Relaxed structures from a DFT study of the reaction CH2CHCH2* → CH2CCH2* + H* on Ni-terminated δ-Ni2Si(100) (axes b < a < c) precovered with 1.9 Cl per nm²

They can include metastable forms and reference structures, such as a clean host or a free molecule. Learned potentials proposed many of the starting structures, and made any amorphous part.

A slab (Cl2Ni48Si24), relaxed in rev-vdW-DF2 with the first 32 atoms held:
74
Lattice="10.2355 0 0 -0.551 10.2207 0 0 0 22.5" pbc="T T F"
Ni 0.311 1.679 6
Ni 7.85 4.234 6
Ni 5.154 6.789 6
Ni 2.457 9.344 6
Ni 4.737 0.949 6.646
Ni 2.041 3.504 6.646
Ni 9.58 6.059 6.646
Ni 6.883 8.614 6.646
Si 9.008 0.055 6.872
Si 6.311 2.61 6.872
Si 3.615 5.165 6.872
Si 0.918 7.72 6.872
Si 2.542 1.332 7.232
Si -0.155 3.887 7.232
Si 7.384 6.443 7.232
Si 4.687 8.998 7.232
Ni 8.507 2.226 7.459
Ni 5.81 4.782 7.459
Ni 3.114 7.337 7.459
Ni 0.417 9.892 7.459
Ni 6.777 0.401 8.104
Ni 4.081 2.956 8.104
Ni 1.384 5.511 8.104
Ni 8.923 8.067 8.104
Ni 0.762 2.154 8.508
Ni 8.3 4.709 8.508
Ni 5.604 7.264 8.508
Ni 2.907 9.819 8.508
Ni 9.268 0.329 9.154
Ni 6.571 2.884 9.154
Ni 3.874 5.439 9.154
Ni 1.178 7.994 9.154
Si 4.99 1.215 9.3
Si 2.289 3.782 9.325
Si 9.836 6.329 9.349
Si 7.147 8.877 9.324
Si 8.749 2.488 9.759
Si 6.059 5.038 9.758
Si 3.353 7.588 9.785
Si 0.656 10.145 9.785
Ni 2.783 1.594 9.914
Ni 0.08 4.139 9.936
Ni 7.623 6.69 9.936
Ni 4.935 9.252 9.914
Ni 1.778 5.982 10.528
Ni 9.374 8.484 10.528
Ni 7.26 0.854 10.568
Ni 4.508 3.463 10.568
Ni 2.521 9.411 11.036
Ni 0.269 1.717 11.07
Ni 7.825 4.208 11.075
Ni 5.194 6.747 11.07
Ni 4.732 0.943 11.537
Ni 2.022 3.451 11.556
Ni 9.532 6.009 11.586
Ni 6.831 8.592 11.555
Si 6.27 2.567 11.939
Si 3.543 5.118 12.07
Si 8.414 10.201 12.067
Ni 3.081 7.335 12.201
Ni 0.417 9.858 12.198
Si 2.547 1.324 12.255
Si -0.176 3.854 12.268
Si 7.351 6.42 12.268
Si 0.831 7.628 12.277
Si 4.679 9.004 12.254
Ni 8.476 2.206 12.515
Ni 5.791 4.75 12.515
Ni 1.37 5.453 12.866
Ni 8.866 8.049 12.864
Ni 6.751 0.392 12.974
Ni 4.072 2.929 12.975
Cl 7.825 1.52 14.589
Cl 5.147 4.058 14.589
